[HSE06 hybrid DFT] AlSmCaO4 (I4mm) (remark: 4f levels left out): calculated least direct gap = 5.39 eV, calculated band gap with spin-orbit coupling = 4.83 eV
[r2SCAN+U] Ni11Zn2O13 (Immm) (remark: without scattering by spins): mean lattice thermal conductivity with one isotope of each element at 300 K by the Boltzmann equation in r2SCAN+U = 23.93 W/(m K)
[r2SCAN meta-GGA] CaSc9ZrO18B (P6_3/m): density = 3.87 g/cm³, energy above competing phases = 55 meV/atom, cohesive energy = 7.05 eV/atom
[r2SCAN meta-GGA] CdHgSeS (R3m): electronic permittivity by r2SCAN = 9.64
[r2SCAN meta-GGA] PrZnGa3 (I4mm), (100) surface: surface energy = 0.89 J/m2
[r2SCAN meta-GGA] Ag3LiO4(1 1 0) surface (P-43n): surface energy = 0.77 J/m2
[r2SCAN meta-GGA] IrTiSi(1 0 1) surface (Pnma): surface energy = 2.36 J/m2
[Boltzmann equation in the hybrid HSE06] SnCu2Se2S (Cmc2_1), temperature: 300: mean lattice thermal conductivity at 300 K by the Boltzmann equation in HSE06 = 5.10 W/(m K), lattice thermal conductivity in its worst direction at 300 K by the Boltzmann equation in HSE06 = 4.73 W/(m K), ratio of the best direction's lattice thermal conductivity to the worst's at 300 K by the Boltzmann equation in HSE06 = 1.20, mean width of the phonons, as a share of their frequency, at 300 K by the Boltzmann equation in HSE06 = 3.95 %, share of the lattice thermal conductivity that is tunnelling between modes at 300 K by the Boltzmann equation in HSE06 = 2.34 %
[r2SCAN meta-GGA] Sc4Th(1 2 0) surface (Cmmm): work function = 3.44 eV
[r2SCAN meta-GGA] MgFe2PdO6 (R3), temperature: 300: share of the heat-carrying phonons' scattering that is by four-phonon collisions in r2SCAN at 300 K = 3.87 %, free path beyond which half of the heat is carried at 300 K by the Boltzmann equation in r2SCAN = 57.5 nm
[HSEsol] ordered AlSb0.5As0.5 (P-4m2) (remark: without LO-TO splitting): top optical phonon = 371 cm-1
[r2SCAN meta-GGA] GaBeCuSe3 (C222_1), temperature: 300: lattice thermal conductivity along c at 300 K by the Boltzmann equation in r2SCAN = 10.69 W/(m K)
[DD-RSH-CAM with spin-orbit coupling] tin(IV) sulfate (Sn(SO4)2) (C2/c): calculated excess of the least direct gap over the band gap by DD-RSH-CAM = 0.00 eV
[rev-vdW-DF2] Bi2SrTe4 (R-3m): density = 6.76 g/cm³, energy above competing phases = 37 meV/atom
[r2SCAN+rVV10, with independent particles] InCd2CuSe4 (Cm): film's extinction coefficient k at 365 nm = 0.84, film's refractive index n at 365 nm = 2.86
[r2SCAN meta-GGA] Al2Ca3Sb4 (Pnnm): energy of formation = -0.85 eV/atom